Compound; Symmetry; Case; Theory; Remark; Formation energy from the elements [eV atom⁻¹]
NiGa2S4; P-3m1; sheet, 1 layer; PET-OMat-S (machine-learned potential); doubtful: it includes the strain energy of another functional's geometry; -0.54